compound & symmetry & method & bulk modulus [GPa] & experiment \\
\hline
TaGaLiS4 & Imma & MACE-MPA-0 (machine-learned potential) & 51 & - \\
SnPbPCl & P2/m & PBEsol & 48 & - \\
CsRbK2Nb4O12 & I4/mmm & PBEsol & 187 & - \\
MgSrO4 & P21/c & PBEsol & 104 & - \\
Na2HF & P4/mmm & rev-vdW-DF2 & 36 & - \\
CuAgIn2Se4 & I-4 & PBE & 49 & - \\
Al4PAs3 & Pmm2 & PBEsol & 75 & - \\
HfZrTi2N2 & Cmmm & PET-OMat-S (machine-learned potential) & 186 & - \\
NaAgCO3 & P63/mmc & MACE-MPA-0+D3(BJ) (machine-learned potential) & 51 & - \\
Al2BeO4 & P21/m & MACE-MPA-0 (machine-learned potential) & 157 & Al2BeO4 (chrysoberyl): bulk modulus 242 GPa (single crystal, isothermal, K' assumed 4, diamond anvil cell XRD) \\
Ti2ZrSc4O12 & R-3 & SevenNet-0+D3(BJ) (machine-learned potential) & 177 & - \\
Ga4PtRhLi2 & R-3m & PET-MAD-S 1.6 (machine-learned potential) & 99 & - \\
HfZrN2 & P4/mmm & WC & 280 & - \\
Cs6TeSF2 & Fm-3m & SevenNet-0+D3(BJ) (machine-learned potential) & 18 & - \\
Ga5P2As2Sb & Cm & PET-MAD-S 1.6 (machine-learned potential) & 65 & - \\
AlGaB2N4 & P3m1 & PET-MAD-S 1.6 (machine-learned potential) & 263 & - \\
GaAl2P2As & Cm & MACE-MPA-0 (machine-learned potential) & 88 & - \\
WNbTa2O6 & Cm & PET-MAD-S 1.6 (machine-learned potential) & 209 & - \\
SnHfS4 & Pc & MACE-MPA-0 (machine-learned potential) & 77 & - \\
Ir2Se3 & Pbcn & PBEsol & 167 & - \\
Pt3Pd2 & C2/m & EAM (force field) & 279 & - \\
Bi3Sb3SeS2Te6 & Cm & MACE-MPA-0+D3(BJ) (machine-learned potential) & 34 & - \\
Co3Pd2Fe4Ni3 & P321 & PET-OMat-S (machine-learned potential) & 174 & - \\
SnGeO2 & P4mm & LDA & 55 & - \\
Co10Ag3Pd & Pm & MACE-MPA-0 (machine-learned potential) & 157 & - \\
SnGeSiN4 & Pm & PET-OMat-S+D3(BJ) (machine-learned potential) & 130 & - \\
InSb2Ga6Al3P12 & C2 & PET-OMAD-S (machine-learned potential) & 63 & - \\
Zr2HfN3 & P-3m1 & SevenNet-0 (machine-learned potential) & 268 & - \\
NaScAg2P2 & P-62m & PET-MAD-S 1.6 (machine-learned potential) & 69 & - \\
Zn2HgS2Se & P3m1 & MACE-MPA-0+D3(BJ) (machine-learned potential) & 63 & - \\
SrLiAl & P63/mmc & SevenNet-l3i5 (machine-learned potential) & 23 & - \\
Fe8WMo2Ti & P3m1 & PET-OMat-S (machine-learned potential) & 167 & - \\